First-principles data

PBE predicts that the (11-20) face of AlIr (#166) (7.0 Å film) (remark: doubtful) has an average DOS within approximately ±0.2 eV of the Fermi level of 0.661 states/eV per atom. PBEsol predicts that the (11-20) face of NiAs-type SnCu (#194) (4.1 Å film) has an average DOS within approximately ±0.2 eV of the Fermi level of 0.535 states/eV per atom. PBEsol predicts that the (010) surface of Fe6Co5Ni (Cmmm) (11.9 Å film) has an average DOS within approximately ±0.2 eV of the Fermi level of 0.855 states/eV per atom, a spin polarization around the Fermi energy of -61.48 % and a maximum spin magnetic moment on a single atom of 2.863 Bohr magnetons. PBE gives the (010) face of Rh2SiGe (#26) (6.4 Å film) an average DOS within approximately ±0.2 eV of the Fermi level of 0.400 states/eV per atom. LDA gives a (111)-oriented film of Rh (about 11 Å thick) an average DOS within approximately ±0.2 eV of the Fermi level of 1.529 states/eV per atom. PBEsol gives the (001) face of rock-salt ThSb (18.9 Å film) an average DOS within approximately ±0.2 eV of the Fermi level of 0.790 states/eV per atom. LDA gives the (11-20) face of BeTiB (#187) (8.2 Å film) an average DOS within approximately ±0.2 eV of the Fermi level of 0.578 states/eV per atom. r²SCAN+rVV10 predicts that an ultrathin sheet of ZrSnSe4 (#12) (2 layers) has an average DOS within approximately ±0.2 eV of the Fermi level of 0.176 states/eV per atom. rev-vdW-DF2 gives WMo (Cmmm) an average DOS within approximately ±0.2 eV of the Fermi level of 0.549 states/eV per atom and an average Fermi velocity of 7.656 10⁵ m/s. LDA (VWN) predicts that an ultrathin sheet of TiS2 (#164) (2 layers) (remark: doubtful) has an average DOS within approximately ±0.2 eV of the Fermi level of 0.161 states/eV per atom. PBEsol predicts that the (11-20) face of AuAgAl (#160) (7.4 Å film) has an average DOS within approximately ±0.2 eV of the Fermi level of 0.308 states/eV per atom. PBEsol predicts that the (010) face of ZrTiSi2 (#11) (5.5 Å film) has an average DOS within approximately ±0.2 eV of the Fermi level of 0.541 states/eV per atom. rev-vdW-DF2 predicts that an ultrathin sheet of 3R-NbS2 (4 layers) has an average DOS within approximately ±0.2 eV of the Fermi level of 0.861 states/eV per atom. r2SCAN predicts that a (110)-oriented film of CdSe (about 8 Å thick, with Te for the outermost Se) has an average DOS within approximately ±0.2 eV of the Fermi level of 0.227 states/eV per atom. PBE gives FePtNi (#44) an average DOS within approximately ±0.2 eV of the Fermi level of 0.825 states/eV per atom, an average Fermi velocity of 3.411 10⁵ m/s, a spin polarization around the Fermi energy of -48.52 % and a maximum spin magnetic moment on a single atom of 2.903 Bohr magnetons. PBEsol gives the (111) face of fluorite-type CoSi2 (9.2 Å film) an average DOS within approximately ±0.2 eV of the Fermi level of 0.666 states/eV per atom.